Computed values

| compound | space group | functional | photon energy at which the direct absorption coefficient reaches 1 μm⁻¹ [eV] | calculated absorption onset energy minus bandgap [eV] | photon energy at which the direct absorption coefficient reaches 10 μm⁻¹ [eV] | absorption coefficient at 589 nm from direct transitions [per μm] | ideal solar cell efficiency for a 0.5 μm thick absorber with direct absorption only [%] |
|---|---|---|---|---|---|---|---|
| monoclinic C12H18O4 | #9 | r²SCAN+rVV10 shifted to the HSE06 gap | 4.73 | 0.00 | 4.75 | 0.00 | 0.0 |
| triclinic Fe2MgBa2B2P4O18 | #1 | r²SCAN+U shifted to the HSE06 gap | 5.62 | 1.98 | 6.48 | 0.00 | 0.0 |
| monoclinic C7H16NPSi | #11 | r²SCAN+rVV10 shifted to the HSE06 gap | 4.67 | 0.90 | 4.73 | 0.00 | 0.1 |
| rhombohedral V2RbCsBr8 | #148 | r²SCAN+U+rVV10 shifted to the HSE06 gap | 3.27 | 0.05 | 3.37 | 0.00 | 2.1 |